DFT results

formula	space group	theory	G_VRH [GPa]	polycrystalline Young's modulus (Hill) [GPa]	second-order elastic constant C11 [GPa]	second-order elastic constant C12 [GPa]	second-order elastic constant C13 [GPa]	second-order elastic constant C33 [GPa]
InGaSe2	P-6m2	SevenNet-0+D3(BJ) (machine-learned potential)	14.17	37.09	71.46	31.03	14.31	43.47